Calculated properties

According to DLPNO-CCSD(T)/CBS//B3LYP-D4 plus ωB97M-V/SMD solvation with no outer waters, the solution-phase reaction C₂H₅NO₂ + [WO₃(C₂H₄NO₂)(OH)]²⁻ → H₂O + [WO₃(C₂H₄NO₂)₂]²⁻ (solvent: water) (ligand, in any protonation state: glycinate) (remark: not checked against measurements, and ωB97M-V/SMD's mean absolute error on binding constants is 9.3 log units) has a log10 of the equilibrium constant at 25 °C of 4.0.